First-principles data

According to DFT-HSE06, Pd on Si's site in diamond cubic Si (Fd-3m) (charge -1, spin 1/2, about C1 symmetry, nucleus: Si with 4 Si at 2.34 to 2.36 Å, 3.85 Å from the atom with the most spin) (remark: not the lowest state that a search found; the ground state is unsure; rough, as it's sensitive to the k-mesh; the isotropic part lacks core polarization) has an A_iso(²⁹Si) of -24.8 MHz and an anisotropic HF interaction constant b for ²⁹Si (defined by A∥ = a + 2b) of -3.46 MHz.
According to r2SCAN on HSE06 geometries, N on C's site next to interstitial N in 4H-SiC (P63mc) (4H polytype, charge +1, spin 1/2, on the quasi-cubic site of C, about Cs symmetry, nucleus: Si with 4 C at 1.80 to 1.88 Å, 1.8 Å from the atom with the most spin, mean of 2 alike) (remark: the isotropic part lacks core polarization) has an A_iso(²⁹Si) of 36.2 MHz and an anisotropic HF interaction constant b for ²⁹Si (defined by A∥ = a + 2b) of 1.11 MHz.
At the DD-PBE0 on HSE06 geometries level, Mg on Si's site next to a vacancy of N in beta-Si3N4 (P63/m) (charge -2, spin 1/2, on the N site with 3 Si at a mean 1.73 Å, about Cs symmetry, nucleus: Si with 3 N at 1.77 to 1.78 Å, 2.95 Å from the atom with the most spin) (remark: the isotropic part lacks core polarization) shows an A_iso(²⁹Si) of -714 MHz and an anisotropic HF interaction constant b for ²⁹Si (defined by A∥ = a + 2b) of -33.7 MHz.
At the DFT-HSE06 level, a vacancy of O next to a vacancy of Si in alpha-quartz SiO2 (P3221) (charge +1, spin 1/2, about C1 symmetry, nucleus: Si with 4 O at 1.60 to 1.64 Å, 4.33 Å from the atom with the most spin) (remark: this charge is never the stable one; the isotropic part lacks core polarization) shows an A_iso(²⁹Si) of 1.43 MHz and an anisotropic HF interaction constant b for ²⁹Si (defined by A∥ = a + 2b) of -0.28 MHz.